DFT results

| Formula | Symmetry | System | Functional | Remark | As 3d XPS chemical shift relative to the defect-free host [eV] |
|---|---|---|---|---|---|
| cubic BAs | F-43m | As on B's site next to Si on B's site, charge -1, atom: As with 4 As at 2.38 to 2.72 Å and 1 Si at 2.52 Å, part of the defect | HSE06 ΔSCF on r2SCAN geometries | such values missed their lab check; one k-point can split like atoms by about 0.3 eV | -1.44 |